crystal & space group & system & method & remark & result \\
\hline
Mg6Ga3Si2Ge & C2, no. 5 & -0.8% equibiaxial strain in (001) & LDA & - & density of states within about 0.4 eV of the Fermi level 0.217 states/eV per atom \\
TiCuAg & P6_3/mmc, no. 194 & - & HSE06 & - & longitudinal speed of sound in a polycrystal 4.786 km/s; transverse speed of sound in a polycrystal 2.364 km/s; elastic Debye temperature 319.6 K \\
ZnSnSSe & P2/m, no. 10 & - & r²SCAN & - & highest zone-centre vibration of the computed cell 216.4 cm⁻¹ \\
PtAu3 & P4/mmm, no. 123 & - & r²SCAN & - & formation energy 0.02 eV per atom \\
caesium hexafluoroosmate(V) & R-3m, no. 166 & - & vdW-DF-C09 & - & volume 17.3 Å³ per atom \\
Hf2PtNiGe2 & R3m, no. 160 & using the Ti2PtNiGe2 cell parameters & LDA (VWN) & - & theoretical band gap 0.84 eV \\
ordered PbSi0.5Ge1.5 & Imm2, no. 44 & - & SOGGA11 & - & theoretical band gap 0.00 eV \\
Sc2InAl2N5 & R3m, no. 160 & - & GGA-PBEsol & - & lowest optical phonon at the zone centre (negative if imaginary) 104.8 cm⁻¹; mean electronic relative permittivity 8.388; mean lattice thermal conductivity at 300 K 9.065 W/(m K); lattice thermal conductivity across the c axis at 300 K 10.25 W/(m K); lattice thermal conductivity along the c axis at 300 K 6.699 W/(m K); mean lattice thermal conductivity at 300 K with a single isotope of each element 9.070 W/(m K) \\
SnPb2SSe2 & P-3m1, no. 164 & - & r²SCAN & - & formation energy -0.58 eV per atom \\
CoNi3Cu2Sn2 & Fmmm, no. 69 & - & SevenNet-0 (machine-learned potential) & - & lowest optical phonon at the zone centre (negative if imaginary) 36.92 cm⁻¹ \\
SrCaHf2N4 & P4mm, no. 99 & +0.8% equibiaxial strain in (001) & GGA-PBEsol & - & lowest optical phonon at the zone centre (negative if imaginary) -83.30 cm⁻¹; mean electronic relative permittivity 6.857; long-wavelength refractive index (mean over directions) 2.619; birefringence (extraordinary less ordinary index) 0.011 \\
TlHTe & P-1 & - & SevenNet-l3i5+D3(BJ) (machine-learned potential) & - & highest zone-centre vibration of the computed cell 3978 cm⁻¹ \\
LaHfSbO6 & P312, no. 149 & - & GGA-PBEsol & doubtful & hole mass (harmonic mean over directions) 6.229 m_e \\
Cd4Zn3S5Te2 & R3m, no. 160 & external pressure of 1.5 GPa & GGA-PBEsol & without LO-TO splitting & highest zone-center phonon frequency 327 cm⁻¹ \\
GaAlAsSb & Pmc2_1, no. 26 & - & GGA-PBEsol & - & shear modulus (Hill average) 33.55 GPa; Young's modulus (Hill average) 84.83 GPa; Poisson's ratio (Hill average) 0.264; Vickers hardness (empirical estimate) 5.066 GPa; longitudinal speed of sound in a polycrystal 4.700 km/s \\
VTeCl & C2/m & - & r²SCAN+D3(BJ) & - & shear modulus (Hill average) 23.19 GPa; Young's modulus (Hill average) 57.17 GPa; Poisson's ratio (Hill average) 0.233 \\